First-principles data

With HSE06+D3(BJ), we obtain for the oxygen vacancy with an added nitrogen atom near the interface of amorphous HfO₂ deposited on monolayer WS₂ (depth in a-HfO₂ = 1.1 Å, relative to interface 1) (remark: one site in one model; the defect moves or rebonds away from this site; a lower structure may be missing; not checked against measurements) a passivation reaction energy (negative if exothermic) exchanging atoms with N2 molecules (Fermi level at mid-gap of monolayer WS2) of 2.40 eV and a passivation reaction energy (negative if exothermic) from NH3, releasing 3/2 H2 (Fermi level at mid-gap of monolayer WS2) of 3.52 eV.
With HISS, we obtain for V_O with added N near the a-HfO₂/a-SiO₂ interface (depth in a-SiO₂ = 0.8 Å, relative to interface 1) (remark: one site in one model; not checked against measurements) a passivation reaction energy (negative if exothermic) exchanging atoms with N2 molecules (Fermi level at mid-gap of amorphous HfO2) of -1.21 eV and a passivation reaction energy (negative if exothermic) from NH3, releasing 3/2 H2 (Fermi level at mid-gap of amorphous HfO2) of 0.02 eV.